Simulation summary

formula	functional	distance to the nearest Au atom (at the easiest hop's saddle) [Å]	height above the clean surface's outermost atom (at the easiest hop's saddle) [Å]	Bader charge (at the easiest hop's saddle) [e]	magnitude of its Hirshfeld spin moment (at the easiest hop's saddle) [μB]
one adsorbed Ag atom on a (111)-oriented Au substrate compressed by 3% along both in-plane directions	r2SCAN+rVV10	2.67	2.10	0.29	0.00